Q: What does HSE06 give for (As₂H₄)(H₂S)₆(As₄S₄)₄ (space group P1̄, triclinic)?
A: The calculated bandgap is 2.79 eV.

Q: What does r2SCAN give for the V_{Nb}[0] defect in Nb₄Os₄SnSb₃ (space group P4̄3m, cubic)?
A: The vacancy-induced change in total magnetic moment is 0.00 μ_B.

Q: What does r2SCAN give for NiPd₂Pt₂(107) surface (space group I4/mmm, tetragonal)?
A: The vacuum work function is 5.09 eV.

Task: estimate the evGW0 result for Sr₂Ag₂SeSF₂ (space group P4mm, tetragonal).
Answer: calculated bandgap 2.74 eV

Q: What does HSE06 with spin-orbit coupling give for B5Se2S3 (space group R-3m)?
A: The calculated bandgap is 2.63 eV.

Q: What does r2SCAN give for MgAl₂As₂ (space group P6₃/mmc, hexagonal)?
A: The E_f is -0.48 eV per atom.

Q: What does r2SCAN give for La₄Bi₂O₉ (space group P1, triclinic)?
A: The compression modulus is 57 GPa.

Q: What does r2SCAN give for Ga₅V₄O₁₆(PO₄)·H₂O (space group P1, triclinic)?
A: The calculated bandgap is 3.89 eV.